First-principles data

amorphous SiO2 with 4.1 Si-CH3 per nm², N atom (in a molecule with no bond to the surface; bonded to 2 C and Si; one of 2 alike) of intact adsorbed SiH2(NEt2)2, coverage 0.69 per nm²
functional: r2SCAN ΔSCF on r2SCAN+rVV10 geometries
remark: its lab check passed, but had no case like this; one small patch, and a learned potential made the glass
core-level N 1s binding energy (from the vacuum level of the adsorbate-free surface, calibrated to one measured line): 402.60 eV

OH- and NH-covered beta-phase Si3N4(0001) (6.0 and 6.0 per nm², respectively), N atom (in C6H18HfN3; bonded to 2 C and Hf; one of 3 alike) of the adsorbed product of the step O-H* + Hf(NMe2)4 → O-Hf(NMe2)3* + HNMe2, coverage 0.67 per nm²
functional: PBEsol ΔSCF on r2SCAN+rVV10 geometries
remark: its lab check passed, but had no case like this; the surface is metastable, as it has a lower form; the product may have lower forms
core-level N 1s binding energy (from the vacuum level of the adsorbate-free surface, calibrated to one measured line): 403.44 eV
core-level N 1s binding-energy shift (relative to the substrate's own line): 0.52 eV